Simulation summary

## hexagonal CdS, uniaxial [0001] strain of -2%
Stillinger-Weber (force field) results
E_strained − E_unstrained: 3.511 meV/atom
applied uniaxial stress (σ > 0 for tension): -2.250 GPa

## Sn2HfS4Se2 (Cm, no. 8), biaxially strained by +2.4% in the (001) plane
r²SCAN+D3(BJ) results
E_strained − E_unstrained: 12.02 meV/atom
average in-plane stress (tensile positive): 3.218 GPa